Computed values

C2 Nb1 Si2 Ti3 (Pmm2, No. 25), (010) in-plane biaxial strain of -0.5%
functional: r²SCAN+rVV10
electronic density of states near the Fermi level (within about 0.2 eV): 0.582 states/eV per atom

ordered Al<sub>0.5</sub>In<sub>0.25</sub>Ga<sub>0.25</sub>Te<sub>0.25</sub>Se<sub>0.75</sub>, two-dimensional crystal, in-plane strain: +1%, biaxial
functional: DFT-LDA
remark: doubtful
electron affinity: 4.22 eV

Cd4SSe2Te (P4mm)
functional: rev-vdW-DF2
electronic density of states near the Fermi level (within about 0.2 eV): 0.187 states/eV per atom

Hg1 Ni2 Si1 (P4/mmm, No. 123)
functional: PET-OMat-S (machine-learned potential)
enthalpy of formation: -0.18 eV atom⁻¹

CuCrO2 (C2/m), +2.4% uniaxial strain along [001], other dimensions held
functional: DFT (PBEsol)
remark: doubtful
m<sub>h</sub>* (harmonic average over directions): 2.675 m0

Ba2 Hf1 O4 (I4/mmm, No. 139), at 8 GPa
functional: TASK
calculated minimum vertical band gap: 4.985 eV

MgZnMnO4 (Imma)
functional: DFT (r2SCAN)
total magnetic moment per atom: 0.00 Bohr magnetons per atom

LaIrPb3 (I4mm)
functional: DFT (r2SCAN)
calculated E<sub>gap</sub>: 0.00 eV

WSTe (R3m), at 4 GPa
functional: PBE+D3(BJ)
m<sub>h</sub>* (harmonic average over directions): 0.687 m0

O8 Si3 Zr1 (P3m1, No. 156)
functional: DFT (PBE)
m<sub>e</sub>*: 0.82 m0

Fe1 Na2 O3 (Cmc2<sub>1</sub>, No. 36)
functional: LDA+U
volume: 13.3 A^3/atom

rock salt vanadium carbide (Fm-3m, No. 225), (001) in-plane biaxial strain of +0.8%
functional: DFT (PBEsol)
frequency of the lowest Γ-point optical mode (negative values denote imaginary frequencies): 542.4 1/cm